When the recoil ejection of Hf from the surface of rearranged form of bare monoclinic HfO2(001), then modified (O replaced by 2 Cl: 2.8 per nm²) (kick along the outward normal to the Hf atom, which has 4 Hf-O and 2 Hf-Cl bonds to the surface and lies 3.39 Å below the highest atom, 1.06 nm² cell at 0 K) is calculated with r2SCAN molecular dynamics (remark: not checked against measurements; may be off, as the trajectory didn't conserve energy well), the kinetic energy left in the outward centre-of-mass motion of HfCl2O once free of the surface, estimated for a recoil of 15.22 eV is 0.13 eV.